DFT-HSE06 gives NaAg2TlSe2 (P-3m1, #164) a calculated smallest direct gap of 0.678 eV.

r²SCAN+D3(BJ) predicts that the Ge_O defect (2-fold site) in BaSi4O9 (P-6c2, #188) (1 out of 18) has a substitution energy of 9.4 eV.